Calculated properties

Crystal	Symmetry	Case	Functional	Remark	Result
ZrSi2	Cmcm	vacancy-assisted tungsten migration, Zr-site substitution with a V_Zr partner, c < a < b setting	r2SCAN	-	tungsten Bader net charge in the minimum-energy state 0.36 e; magnetic moment of W in the lowest-energy state 0 μB; relaxation volume Ω_rel of the lowest-energy state -17.9 Å3; d_min(W-Si) in the lowest-energy configuration 2.59 Å
bare Co(0001)	-	W atom (in F4W; bonded to 4 F, and to Co of the surface) of the adsorbed product of the step WF5* → WF4* + F* (earlier: WF6 dissociates at its bond to F), coverage 1.19 per nm²	r2SCAN on r2SCAN+rVV10 geometries	the product may have lower forms	initial-state Bader charge of W (no core hole) 2.27 e; Bader atomic charge q(W) in the core-hole final state, hole charge counted 1.89 e; local spin moment ms(W) in the ground state -0.25 μB; local spin moment of W in the presence of the core hole -1.06 μB; screening electrons gained by the adsorbate with the core hole (Bader count, which overstates charge transfer) 1.28